Calculated properties

Compound  Space group  Case  Method  Remark  Result
Ac2Se3  I-42d  -  HSE06 hybrid DFT  -  net magnetic moment 0.0 μB per atom
Ni17V12O48  C2/m  -  r2SCAN+U  -  volume 11 Å³ per atom
orthorhombic Zn$_{3}$Ga$_{8}$O$_{3}$N$_{8}$HF(0 1 0)  Pmn2$_{1}$  -  r2SCAN+rVV10  the crystal distorts in a learned potential  semilocal electron affinity 5.27 eV; semilocal ionisation energy 6.78 eV
Ag2MgSiO4  Pc  -  r2SCAN+rVV10  -  shear modulus 24 GPa; Young's modulus 67 GPa
rhombohedral CoPt$_{2}$  R-3m  -  r2SCAN meta-GGA  -  density 17.50 g/cm³; energy above competing phases 55 meV/atom; cohesive energy 5.46 eV/atom; states at Fermi level 0.81 per eV per atom
CrZr31O15N33  P1  -  Slack's formula on r2SCAN's elastic constants  -  lattice thermal conductivity at 300 K by Slack's formula 3.6 W/(m K)
tetragonal TiTaWGa  P4/nmm  -  r2SCAN meta-GGA  -  volume 16 Å³ per atom
rhombohedral Y$_{4}$Rh$_{3}$Pt$_{9}$  R-3  -  r2SCAN meta-GGA  -  formation energy -0.9 eV per atom
RaIn2Te4  Cccm  -  r2SCAN+rVV10  -  density 5.78 g/cm³; energy above competing phases 20 meV/atom; cohesive energy 3.34 eV/atom
hexagonal HfRu$_{3}$Be$_{2}$Al$_{6}$  P6/mmm  -  r2SCAN meta-GGA  -  volume 14 Å³ per atom
tetragonal Hg$_{2}$GaSn  I-42d  -  r2SCAN+rVV10  -  volume 24 Å³ per atom
Li2Ti4Cu3  I4/mmm  -  r2SCAN+rVV10  -  net magnetic moment 0.0 μB per atom
monoclinic Ca$_{6}$La$_{6}$NiGe$_{11}$  P2$_{1}$/m  -  r2SCAN meta-GGA  -  density 5.21 g/cm³; energy above competing phases 113 meV/atom; cohesive energy 4.25 eV/atom; states at Fermi level 0.55 per eV per atom
WNiPd  Pmmn  (001) surface, no spin  r2SCAN meta-GGA  -  surface energy 2.2 J/m²
tetragonal HoIr$_{2}$P$_{2}$  I4/mmm  -  r2SCAN meta-GGA  -  formation energy -1.0 eV per atom
monoclinic Ti$_{11}$IrO$_{24}$  C2  -  r2SCAN+U  -  energy above competing phases 46 meV/atom
cubic Nb$_{4}$Pt$_{4}$In$_{3}$Ga(1 1 0)  P-43m  -  DFT (PBEsol)  -  work function 4.3 eV
GaSn3I5Cl4  P-3  -  DD-RSH-CAM with spin-orbit coupling  -  theoretical excess of the least direct gap over the band gap by DD-RSH-CAM 0.00 eV
hexagonal NaNbO$_{2}$(0001)  P6$_{3}$/mmc  -  r2SCAN meta-GGA  -  surface energy 1.2 J/m²
monoclinic Ag$_{2}$NiAlO$_{4}$(1 0 0)  P2/m  slab: large  the study of adsorption in BEEF-vdW (on RPBE's structures)  -  spread of the adsorption energy of O over BEEF-vdW's ensemble 0.13 eV; spread of the adsorption energy of OOH over BEEF-vdW's ensemble 0.37 eV; spread of the adsorption energy of O less that of OOH over BEEF-vdW's ensemble 0.29 eV
tetragonal Zr$_{3}$Nb$_{3}$CN$_{5}$  P4mm  -  r2SCAN meta-GGA  -  bulk modulus 278 GPa
monoclinic TaMoAu  C2/m  -  r2SCAN meta-GGA  -  volume 17 Å³ per atom
Li2BiCu4O8  I4/mmm  -  r2SCAN meta-GGA  -  largest atomic moment 0.46 μB; magnetisation 0.00 T; size of the spin polarisation at Fermi level 0.00 %; lead of parallel spins over the best other order -20 meV per magnetic atom
cubic titanium trialuminide  -  -  r2SCAN, harmonic  -  lowest optical phonon at Γ (negative if imaginary) by r2SCAN 272 cm⁻¹; highest phonon at Γ without the LO shift by r2SCAN 360 cm⁻¹; lowest phonon among the waves that double the cell (negative if imaginary) by r2SCAN 184 cm⁻¹; most imaginary phonon (negative, or 0 if there is none) by r2SCAN 0 cm⁻¹; top of the phonon spectrum by r2SCAN 367 cm⁻¹; mean phonon frequency by r2SCAN 260 cm⁻¹